Computed values

Within HSE06, C on Si's site next to interstitial O in α-quartz SiO2 (P3221) (remark: C_Si–O_i(-2) is lower with its parts further apart; shallow levels aren't counted) is found to have a lowest stable charge of -2 e.
Within HSE06, the Ti-Mg pair (Ti$_{Hf}$–Mg$_{Hf}$) in ferroelectric orthorhombic HfO$_{2}$ (remark: Mg_Hf–Ti_Hf(-4) may not be converged; shallow levels aren't counted) is found to have a lowest stable charge of -4 e.
Ca on Zr's site next to Nb on Zr's site in monoclinic ZrO2 (P21/c) was studied in HSE06 (remark: shallow levels aren't counted), where its lowest stable charge equals -3 e.
An O atom occupying a N lattice site (O$_{N}$) in beta-Si$_{3}$N$_{4}$ was studied in HSE06 (remark: the host may rearrange around O_N(-3); some electrons of O_N(-3) may be the host's own; shallow levels aren't counted), where its lowest stable charge equals -3 e.